Simulation summary

- tetragonal Mg4RbAs2P in P4/mmm, no. 123: a model fitted to full electron-phonon transport (PBEsol, on bands fitted to HSE06's, with spin-orbit coupling) maximum p-type power factor (direction-averaged, from a model fitted to full matrix elements) 8.0 μW/(cm K²)
- Cd3BeS4 in I-42m: a model fitted to full electron-phonon transport (PBEsol, on bands fitted to HSE06's, with spin-orbit coupling) maximum p-type power factor (direction-averaged, from a model fitted to full matrix elements) 8.2 μW/(cm K²)
- rhombohedral ErCsS2 in R-3m, no. 166: a model fitted to full electron-phonon transport (PBEsol, on bands fitted to HSE06's) maximum p-type power factor (direction-averaged, from a model fitted to full matrix elements) 4.1 μW/(cm K²)
- corundum-type In2O3: a model fitted to full electron-phonon transport (PBEsol, on bands fitted to HSE06's) maximum p-type power factor (direction-averaged, from a model fitted to full matrix elements) 16 μW/(cm K²)
- Sb4Te3Se3 in P21/m: a model fitted to full electron-phonon transport (PBEsol, on bands fitted to HSE06's, with spin-orbit coupling) maximum p-type power factor (direction-averaged, from a model fitted to full matrix elements) 10 μW/(cm K²)
- rhombohedral AlIn3O6 in R-3, no. 148: a model fitted to full electron-phonon transport (PBEsol, on bands fitted to HSE06's) maximum p-type power factor (direction-averaged, from a model fitted to full matrix elements) 7.7 μW/(cm K²)
- Mg2Sn2As3P in C2: a model fitted to full electron-phonon transport (PBEsol, on bands fitted to HSE06's, with spin-orbit coupling) maximum p-type power factor (direction-averaged, from a model fitted to full matrix elements) 11 μW/(cm K²)
- Zn2GeSe4 in I-42m: a model fitted to full electron-phonon transport (PBEsol, on bands fitted to HSE06's, with spin-orbit coupling) maximum p-type power factor (direction-averaged, from a model fitted to full matrix elements) 8.6 μW/(cm K²)
- tetragonal ZrBaN2 in P4/nmm, no. 129: a model fitted to full electron-phonon transport (PBEsol, on bands fitted to HSE06's, with spin-orbit coupling) (remark: not converged) maximum p-type power factor (direction-averaged, from a model fitted to full matrix elements) 4.5 μW/(cm K²)
- monoclinic InMg2AgS4 in Cm, no. 8: a model fitted to full electron-phonon transport (PBEsol, on bands fitted to HSE06's, with spin-orbit coupling) (remark: not converged) maximum p-type power factor (direction-averaged, from a model fitted to full matrix elements) 8.2 μW/(cm K²)
- 3R-ZrCl2 in R3m: a model fitted to full electron-phonon transport (PBEsol, on bands fitted to HSE06's, with spin-orbit coupling) (remark: not converged) maximum p-type power factor (direction-averaged, from a model fitted to full matrix elements) 150 μW/(cm K²)
- monoclinic CaBaBr4 in P2/c, no. 13: a model fitted to full electron-phonon transport (PBEsol, on bands fitted to HSE06's, with spin-orbit coupling) maximum p-type power factor (direction-averaged, from a model fitted to full matrix elements) 0.8 μW/(cm K²)
- trigonal MgLiNaS2 in P3m1, no. 156: a model fitted to full electron-phonon transport (PBEsol, on bands fitted to HSE06's, with spin-orbit coupling) maximum p-type power factor (direction-averaged, from a model fitted to full matrix elements) 2.4 μW/(cm K²)
- orthorhombic HfAg2Cs2S4 in C222, no. 21: a model fitted to full electron-phonon transport (PBEsol, on bands fitted to HSE06's, with spin-orbit coupling) maximum p-type power factor (direction-averaged, from a model fitted to full matrix elements) 4.2 μW/(cm K²), optimized power factor S²σ for electron doping (directional mean, model calibrated on full matrix elements) 5.3 μW/(cm K²)
- orthorhombic SnCaBa in Pnma, no. 62: a model fitted to full electron-phonon transport (PBEsol, on bands fitted to HSE06's, with spin-orbit coupling) maximum p-type power factor (direction-averaged, from a model fitted to full matrix elements) 11 μW/(cm K²)
- Be2SeS in P-4m2: a model fitted to full electron-phonon transport (PBEsol, on bands fitted to HSE06's, with spin-orbit coupling) maximum p-type power factor (direction-averaged, from a model fitted to full matrix elements) 16 μW/(cm K²)